Simulation summary

When W2SeSTe2 [Pm] is calculated with HISS (remark: doubtful: it includes the strain energy of another functional's geometry), the alloy formation enthalpy from the R3m parent compounds WSTe and WSeTe is -2.797 meV per atom.